First-principles data

formula	space group	system	functional	result
triclinic C<sub>28</sub>H<sub>22</sub>N<sub>4</sub>	P-1	-	r²SCAN+rVV10	E<sub>form</sub> 0.03 eV atom⁻¹
monoclinic Br<sub>2</sub>PaSe	P2<sub>1</sub>/m	-	HSE06	calculated E<sub>g</sub> 2.50 eV
monoclinic K<sub>3</sub>Pu<sub>2</sub>Te<sub>6</sub>Y	C2/m	-	r²SCAN+rVV10	mean Bader charge on potassium atoms 0.79 e; mean Bader charge on yttrium atoms 1.88 e; mean Bader charge on plutonium atoms 1.62 e; mean Bader charge on tellurium atoms -1.25 e
B2 AgSc	-	-	r2SCAN	number of electrons in occupied 3d states per Sc atom 1.8; mean energy of the filled scandium 3d states measured from the Fermi level -1.76 eV; number of electrons in occupied 4d states per Ag atom 9.7; mean energy of the filled silver 4d states measured from the Fermi level -5.36 eV
C9H12Cl2NO4P	P-1	-	r²SCAN+rVV10	number of electrons in occupied 2p states per C atom 2.8; VBM-referenced center of mass of the occupied C 2p partial DOS -5.13 eV; number of electrons in occupied 1s states per H atom 0.6; VBM-referenced center of mass of the occupied H 1s partial DOS -5.81 eV; number of electrons in occupied 3p states per P atom 1.3; VBM-referenced center of mass of the occupied P 3p partial DOS -5.78 eV
cubic AuIn<sub>12</sub>La<sub>4</sub>	Im-3m	-	r2SCAN	N(E<sub>F</sub>) including spin-orbit coupling 0.44 per eV per atom
orthorhombic BaSb<sub>2</sub>Zn	Pnma	121Sb Mössbauer spectroscopy	r²SCAN+rVV10	average isomer shift relative to InSb -0.18 mm/s
orthorhombic Ca<sub>3</sub>FSb<sub>2</sub>	Pnma	-	HSE06	calculated E<sub>g</sub> 0.00 eV